We ran r2SCAN on Rh5PdIn6 (Cmmm) and found that its Rh 4d PDOS at E_F (states/eV/Rh atom) is 0.81, its Pd 4d PDOS at E_F (states/eV/Pd atom) is 0.28, its In 5s PDOS at E_F (states/eV/In atom) is 0.030 and its In 5p PDOS at E_F (states/eV/In atom) is 0.27.